DFT results

compound & case & functional & remark & initial-state Zn 1s core-level binding energy shift relative to the Zn average in the defect-free film [eV] & defect-induced initial-state shift in the Zn 1s binding energy of the same atom [eV] \\
\hline
amorphous phase of In-Ga-Zn-O with 5:1:6 cation stoichiometry & Zn atom (bonded to 4 O; 3.97 Å from the defect) at interstitial H (charge +1; as a hydroxyl; nearest metals Zn at 2.3 Å, In at 2.4 Å, In at 2.5 Å, Zn at 2.6 Å and In at 3.0 Å) & r2SCAN & not checked against measurements; a learned potential made the glass; without the cell's charged background, about 0.2 eV higher per unit of positive charge; with the core hole its sign may differ & -0.10 & 0.04 \\
amorphous InGaZnO₄ generated with a cooling rate of 3 K/ps & Zn atom (with a share of the trapped electrons; neighbours O at 2.01, 2.02 and 2.04 Å; nearest metal In at 2.65 Å; 1.52 Å from the defect) at an O vacancy (charge 0; the missing O was bonded to 2 In, 1 Ga and 1 Zn; nearest metals Zn at 1.5 Å, In at 1.9 Å, Ga at 2.1 Å, In at 3.0 Å and Ga at 3.6 Å) & r2SCAN & not checked against measurements; a learned potential made the glass; includes a lasting rearrangement of the glass; with the core hole its sign may differ & 0.68 & 0.58 \\
amorphous In-Zn oxide (In:Zn = 1:3) & Zn atom (bonded to 4 O; 3.98 Å from the defect) at interstitial H (charge +1; as a hydroxyl; nearest metals Zn at 2.5 Å, Zn at 2.5 Å, Zn at 2.6 Å, Zn at 2.6 Å and Zn at 2.6 Å) & r2SCAN & not checked against measurements; a learned potential made the glass; includes a lasting rearrangement of the glass; without the cell's charged background, about 0.2 eV higher per unit of positive charge; with the core hole its sign may differ & -0.26 & -0.24 \\
amorphous Ga-Zn-O with Ga:Zn = 1:2 & Zn atom (bonded to 4 O and 1 H; to 5 O without the defect; 1.85 Å from the defect) at an O vacancy holding one H (charge +1; as H on metal; the missing O was bonded to 2 Ga and 1 Zn; nearest metals Ga at 1.8 Å, Zn at 1.9 Å, Zn at 2.5 Å, Ga at 3.2 Å and Zn at 3.6 Å) & r2SCAN & not checked against measurements; a learned potential made the glass; includes a lasting rearrangement of the glass; without the cell's charged background, about 0.2 eV higher per unit of positive charge; with the core hole its sign may differ & 0.70 & 0.70 \\
amorphous phase of In-Ga-Zn-O with 3:2:1 cation stoichiometry & Zn atom (bonded to 4 O; 3.94 Å from the defect) at interstitial H (charge -1; as a hydroxyl; nearest metals Zn at 2.3 Å, In at 2.5 Å, Ga at 2.6 Å, In at 2.8 Å and In at 3.4 Å) & r2SCAN & not checked against measurements; a learned potential made the glass; it may ionize in a larger cell; metals trap two of the electrons, and in HSE06 such forms are almost never as stable as charge +1; without the cell's charged background, about 0.2 eV higher per unit of positive charge; with the core hole its sign may differ & 0.33 & 0.05 \\
amorphous Ga-Zn-O with Ga:Zn = 5:1 & Zn atom (neighbours O at 1.90, 1.91 and 1.99 Å; nearest metal Zn at 2.94 Å; 2.82 Å from the defect) at interstitial H (charge +1; as a hydroxyl; nearest metals Zn at 2.4 Å, Ga at 2.6 Å, Ga at 2.6 Å, Zn at 2.8 Å and Zn at 2.8 Å) & r2SCAN & not checked against measurements; a learned potential made the glass; without the cell's charged background, about 0.2 eV higher per unit of positive charge; with the core hole its sign may differ & 0.67 & 0.55 \\
amorphous In-Ga-Zn oxide (In:Ga:Zn = 2:1:3) & Zn atom (neighbours O at 1.88 and 1.96 Å; H at 1.59 Å; nearest metal Zn at 2.66 Å; 1.59 Å from the defect) at an O vacancy holding two H (charge +2; as one H on metal and a hydroxyl; the missing O was bonded to 1 In and 2 Zn; nearest metals Zn at 1.9 Å, In at 2.2 Å, Zn at 2.4 Å, In at 3.1 Å and Zn at 3.6 Å) & r2SCAN & not checked against measurements; a learned potential made the glass; without the cell's charged background, about 0.2 eV higher per unit of positive charge; with the core hole its sign may differ & 1.58 & 0.64 \\
amorphous Ga-Zn-O with Ga:Zn = 1:5 & Zn atom (bonded to 4 O; 3.94 Å from the defect) at an O vacancy holding one H (charge -1; as H on metal; the missing O was bonded to 2 Ga and 1 Zn; nearest metals Ga at 1.7 Å, Zn at 1.8 Å, Ga at 2.5 Å, Zn at 3.1 Å and Zn at 3.3 Å) & r2SCAN & not checked against measurements; a learned potential made the glass; metals trap two of the electrons, and in HSE06 such forms are almost never as stable as charge +1; without the cell's charged background, about 0.2 eV higher per unit of positive charge; with the core hole its sign may differ & -0.50 & -0.38 \\
amorphous phase of In-Ga-Zn-O with 5:1:3 cation stoichiometry & Zn atom (bonded to 4 O; 3.76 Å from the defect) at an O vacancy (charge +2; the missing O was bonded to 3 In and 1 Ga; nearest metals In at 2.3 Å, In at 2.3 Å, Ga at 2.5 Å, In at 2.6 Å and In at 3.4 Å) & r2SCAN & not checked against measurements; a learned potential made the glass; without the cell's charged background, about 0.2 eV higher per unit of positive charge; with the core hole its sign may differ & 0.28 & 0.04 \\
amorphous In-Ga-Zn oxide (In:Ga:Zn = 2:1:2) & Zn atom (bonded to 4 O; 3.51 Å from the defect) at an O vacancy holding one H (charge +1; as H on metal; the missing O was bonded to 1 In, 1 Ga and 1 Zn; nearest metals Ga at 1.6 Å, Zn at 2.0 Å, In at 2.4 Å, Zn at 3.5 Å and Zn at 3.7 Å) & r2SCAN & not checked against measurements; a learned potential made the glass; without the cell's charged background, about 0.2 eV higher per unit of positive charge; with the core hole its sign may differ & 0.42 & 0.38 \\
amorphous In-Zn-O with In:Zn = 1:5 & Zn atom (bonded to 4 O; 3.35 Å from the defect) at an O vacancy (charge 0; the missing O was bonded to 1 In and 3 Zn; nearest metals Zn at 1.6 Å, Zn at 1.7 Å, In at 2.2 Å, Zn at 2.6 Å and Zn at 3.1 Å) & r2SCAN & not checked against measurements; a learned potential made the glass; with the core hole its sign may differ & 0.69 & 0.09 \\
amorphous phase of In-Ga-Zn-O with 1:3:6 cation stoichiometry & Zn atom (neighbours O at 1.85, 1.90 and 1.91 Å; nearest metal Zn at 2.97 Å; 2.32 Å from the defect) at an O vacancy (charge +2; the missing O was bonded to 1 In, 2 Ga and 1 Zn; nearest metals Zn at 2.3 Å, In at 2.6 Å, Ga at 2.8 Å, Ga at 2.9 Å and Ga at 3.1 Å) & r2SCAN & not checked against measurements; a learned potential made the glass; without the cell's charged background, about 0.2 eV higher per unit of positive charge; with the core hole its sign may differ & 0.94 & 0.82 \\